clean Si(001)-2x1, P top layer, neutral Bi atom on Si's site, A = 2.36 nm² per surface cell / RPBE//r²SCAN+rVV10 (remark: r2SCAN+rVV10 missed its lab check) / E(layer 2) − E(layer 9) -1.05 eV / third-layer segregation energy between the dimer rows, referenced to the ninth layer, negative if favourable -0.49 eV / E(layer 4, between dimer rows) − E(layer 9) -0.32 eV / energy change on moving the atom from the ninth to the fourth layer, beneath a dimer row 0.36 eV / sixth-layer segregation energy, referenced to the ninth layer, negative if favourable 0.00 eV
adsorbate-free Si(001)-(2×1), neutral C atom on Si's site, A = 2.36 nm² per surface cell / RPBE//r²SCAN+rVV10 (remark: r2SCAN+rVV10 missed its lab check) / E(layer 2) − E(layer 9) -0.26 eV
clean diamond(001)-2×1, neutral S atom on C's site, 1.01 nm² cell / HSE06-D3(BJ)//r²SCAN+rVV10 (remark: r2SCAN+rVV10 missed its lab check; a carrier lies partly on the slab's underside; a structure isn't fully relaxed; its electronic state is in doubt; the reference's carrier lies at the surface, so it depends on that one's depth) / E(layer 2) − E(layer 9) -6.17 eV